Calculated properties

AgInSn (space group F-43m) by PBEsol => density of states within about 0.2 eV of the Fermi level 0.310 states/eV per atom, mean Fermi velocity 9.734 10⁵ m/s, elastic constant C11 50.96 GPa, elastic constant C12 54.76 GPa, elastic constant C44 -4.31 GPa
WHfV2O8 (space group Cmmm), no spin by vdW-DF => density of states within about 0.4 eV of the Fermi level 0.720 states/eV per atom
HfNiSi (space group F-43m), +1.5% biaxial strain in the (001) plane by PBE0 => computed band gap 1.39 eV
GeBiInTe4, ultrathin sheet by r²SCAN (remark: without LO-TO splitting) => highest zone-center phonon 162 cm-1
HfZrGe2O8 (space group I-4m2) by RPBE+U => computed band gap 4.09 eV
YCrO3 (space group Pnma), +2% biaxial strain in the (100) plane, other dimensions held by revTPSS (remark: not the ground state) => computed band gap 1.52 eV
HfSi7C8 (space group Pm) by HSE06@PBE => computed band gap 2.72 eV
GeSi3O8 (space group P321) by PBEsol => energy relative to the P3 order 0.045 meV/atom